Simulation summary

| crystal | case | method | remark | solute binding energy at the most stable site relative to a substitutional site in bulk W, negative if bound [eV] |
|---|---|---|---|---|
| Zn in bcc W at the Σ = 3 symmetric tilt boundary, GB plane (112), rotation axis [1-10] | one solute per 0.74 nm² of boundary area | DFT (PBEsol) | the same calculation in r2SCAN missed its lab check | -0.26 |